First-principles data

formula	symmetry	method	remark	magnetization M [μB per atom]
MgCeSbN	P4/nmm	DFT-r2SCAN	-	0.00
dialuminum tritelluride	Cmc21	DFT-r2SCAN	-	0.00
Cu5PdIrTe7	R3m	r²SCAN+rVV10	-	0.00
YF2	I4/mmm	DFT-r2SCAN	the magnetic order is undecided	0.26
LiAgAl2S4	I-4	HSE06+D3	-	0.00
Ca2Fe6AlTi6TaO24	R-3	r²SCAN+U	the magnetic order is undecided	0.60
Nb5P3	I4/mcm	DFT-PBEsol	-	0.00
In4S3	P2/m	DFT-r2SCAN	-	0.00
K2NaCoF6	Fm-3m	r²SCAN+rVV10	-	0.00
nickel orthogermanate	Fd-3m	r²SCAN+U+rVV10	-	0.00
NaMg7Fe4H24	P-43m	DFT-r2SCAN	the magnetic order is undecided	0.00
SnZnLi2Te4	I-4	r²SCAN+rVV10	-	0.00